formula; symmetry; case; theory; result
(1 1 2) BaRhIn2 surface; Cmcm, No. 63; -; r2SCAN+rVV10; WF 3.3 eV
YTa3O9; P21/m; -; G0W0@r2SCAN; "smallest direct energy gap from single-shot GW with r²SCAN orbitals and eigenvalues 5.36 eV; difference between the direct and fundamental band gaps (G0W0 from r2SCAN) 0.14 eV"
(1 0 1) Zr2Ir2Zn surface; Immm, No. 71; -; DFT (r2SCAN); WF 3.5 eV
HfAu2Zn; Fm-3m; (111) surface; r2SCAN+rVV10; WF 4.9 eV
Ca15PdS16; Im-3m, No. 229; -; DFT (r2SCAN); ΔHf -2.3 eV atom⁻¹
KTlO2; R-3m, No. 166; -; DFT (r2SCAN); total magnetic moment per atom 0.0 Bohr magnetons per atom
YGeI; P-3m1; -; r2SCAN+rVV10; average volume per atom 29 A^3/atom
LaMg2Si2; P4/mmm; (110) surface; DFT (r2SCAN); surface formation energy 1.1 J/m^2